Computed values

Task: estimate the GW (G₀W₀@r2SCAN) result for a neutral Ga vacancy in TiGaF5 (C2/c) (28-atom cell) (remark: doubtful).
Answer: calculated max. energy gap near EF 4.005 eV

Task: estimate the DFT (r2SCAN) result for a neutral calcium-site vacancy (V(Ca)) in RhCaAsF (P4/nmm) (32 atoms per supercell, pure elements as reference) (remark: doubtful).
Answer: formation enthalpy 2.88 eV

Q: What does HSEsol give for the (11-20) surface plane of AgBa2Si (R3m) (film 9.1 angstroms in thickness) (remark: doubtful: it includes the strain energy of another functional's geometry)?
A: The surface energy σ is 0.58 J/m2.

Q: What does hybrid DFT (HSE06) give for the (10-10) surface plane of Pt2MgSrSi2 (P-3m1) (film 11.0 angstroms in thickness) (remark: doubtful)?
A: The DOS within ~0.2 eV of EF is 0.377 states/eV per atom.

Q: What does EAM (force field) give for CuAgW (I4mm) (remark: without LO-TO splitting)?
A: The highest-frequency Γ mode without LO–TO splitting is 197 cm-1.

Task: estimate the HSEsol result for Mn6Ge2P (P-62m).
Answer: magnetization M 2.13 μB per atom

Q: What does DFT (PBEsol) give for a film with its surfaces parallel to the (110) planes of Fe2WV (ca. 8 Å thick, outermost iron exchanged for manganese) (remark: doubtful)?
A: The DOS within ~0.2 eV of EF is 0.957 states/eV per atom, the degree of spin polarisation around EF is -22.61 % and the largest local spin magnetic moment μ_spin is 1.670 μ_B.

Q: What does HISS give for the (100) surface plane of Bi4Sc5Se (I4/mmm) (film 8.3 angstroms in thickness)?
A: The calculated energy band gap is 0.00 eV.

Q: What does hybrid DFT (HSE06) give for a neutral selenium-site vacancy (V(Se)) (site 2 of 2) in Sc5MgSe6 (C2/m) (36 atoms per supercell, pure elements as reference) (remark: doubtful: it includes the strain energy of another functional's geometry)?
A: The formation enthalpy is 3.56 eV.

Task: estimate the LAK result for OsAl2 (I4/mmm).
Answer: calculated energy band gap 0.64 eV

Task: estimate the HSE06+D3 result for a two-dimensional crystal of GeSbTe3 (R-3) (2 layers thick).
Answer: mean NN distance 2.648 Å, height difference Δz between the highest and lowest atoms 11.17 Å and mean interlayer distance 7.234 Å

Task: estimate the BLYP result for NiPt2HfSi4 (Pm).
Answer: DOS within ~0.4 eV of EF 0.357 states/eV per atom

Task: estimate the B1WC result for CuGdO2 (P6_3/mmc).
Answer: calculated max. energy gap near EF 3.877 eV, calculated gap between the highest occupied and lowest unoccupied levels 3.877 eV and largest local spin magnetic moment μ_spin 6.821 μ_B

Task: estimate the rMS-RPBEl result for Al substituting for Sn in Hf2SnS3Se3 (P3m1) (1 in 4) (remark: doubtful: the moment doesn't fit the electron count, so bands are partly filled on this k-mesh).
Answer: total spin magnetic moment of the cell 0.613 μ_B and largest local spin magnetic moment μ_spin 0.026 μ_B

Task: estimate the r2SCANh result for substitutional sulfur on the selenium site (S(Se)) (site 1 of 2) in cadmium(II) selenide (Pmmn) (1 out of 12).
Answer: calculated max. energy gap near EF 1.684 eV and calculated gap between the highest occupied and lowest unoccupied levels 1.684 eV
When undoped CdSe (phase not stated) is measured, the band gap is 1.83 eV (4.2 K).

Task: estimate the DFT (r2SCAN) result for CuCo2Nb (Fm-3m).
Answer: cell volume per atom 12.2 Å3/atom

Task: estimate the DFT (r2SCAN) result for the (001) surface plane of SnRh2 (Pnma) (film 8.0 angstroms in thickness).
Answer: mean NN distance 2.646 Å, extent of the slab's atomic coordinates along the surface normal 6.511 Å and shortest interatomic distance d_min 2.530 Å

Task: estimate the DFT (PBEsol) result for substitutional nickel on the titanium site (Ni(Ti)) in C54 titanium disilicide (1 out of 12).
Answer: substitutional energy 2.09 eV

Q: What does HSE06+D3(BJ) give for bromine on a lattice site (Br(P)) in black elemental phosphorus (1 out of 24)?
A: The calculated max. energy gap near EF is 0.475 eV and the calculated gap between the highest occupied and lowest unoccupied levels is 0.000 eV.
Measurements on undoped P (A17, Cmce) find a band gap of 0.3 eV.

Q: What does DFT (PBEsol) give for a film with its surfaces parallel to the (100) planes of NiRb2H4 (thickness: approx. 9 Å, indexing: ordered cell, substitution: F for outermost H)?
A: The ionization energy is 4.07 eV.

Task: estimate the HISS result for the (010) surface of Ba3Ge4 (Immm) (5.0 Å film).
Answer: DOS within ~0.2 eV of EF 0.626 states/eV per atom

Q: What does r2SCAN+rVV10 give for the (110) surface plane of Pb4SSe2Te (P4/mmm) (film 15.4 angstroms in thickness)?
A: The conduction band minimum below the vacuum level is 3.79 eV.

Task: estimate the PET-OMat-S (machine-learned potential) result for the (10-10) surface plane of AlNi2Nb (P6_3/mmc) (film 10.4 angstroms in thickness).
Answer: surface energy σ 2.67 J/m2

Task: estimate the optB88-vdW result for RhPdSe3 (R-3).
Answer: DOS within ~0.2 eV of EF 0.609 states/eV per atom

Q: What does DFT (LDA) give for substitutional gallium on the zinc site (Ga(Zn)) (next to 6 Ag and 2 Au) in Zn6Ag5Au (Cmmm) (1 out of 18) (remark: doubtful: it includes the strain energy of another functional's geometry)?
A: The substitutional energy is 0.09 eV.

Task: estimate the PET-OMat-S (machine-learned potential) result for Hf4Ni7PdSn4 (P-43m).
Answer: compression modulus 149 GPa

Task: estimate the SOGGA result for the (110) surface plane of AlV3 (P4/mmm) (film 10.8 angstroms in thickness).
Answer: work function Φ 4.74 eV

Q: What does MACE-MPA-0 (machine-learned potential) give for Zr5SeO7 (R3m) (remark: doubtful: it relaxed to a cell whose proportions differ from the given one's by over 8%)?
A: The Hill-averaged shear modulus GH is 46.44 GPa, the polycrystalline Young's modulus (Hill) is 123.4 GPa, the largest normal-mode wavenumber at the simulation cell's Brillouin-zone center is 473.4 cm-1, the ΔH_mix relative to Zr5O8 (R-3m) and Zr5Se8 (R-3m) is 9.257 meV per atom, the VRH Poisson's ratio is 0.329 and the speed of sound (longitudinal, polycrystalline) is 5.652 km/s.

Task: estimate the MS-PBEl result for the (010) surface plane of HgCd2Te3 (Imm2) (film 13.8 angstroms in thickness) (remark: doubtful: it includes the strain energy of another functional's geometry).
Answer: surface energy σ 0.17 J/m2

Task: estimate the rigid-ion Morse (force field) result for Sr2SiO4 (P21/m) (remark: without LO-TO splitting).
Answer: highest-frequency Γ mode without LO–TO splitting 882 cm-1

Task: estimate the rMS-RPBEl result for the (100) surface plane of FeScSi (P4/nmm) (film 9.7 angstroms in thickness) (remark: doubtful: it includes the strain energy of another functional's geometry).
Answer: surface energy σ 2.01 J/m2

Q: What does hybrid DFT (HSE06) give for the (110) surface plane of Fe8Si (I4/mmm) (film 10.3 angstroms in thickness)?
A: The calculated energy band gap is 0.00 eV.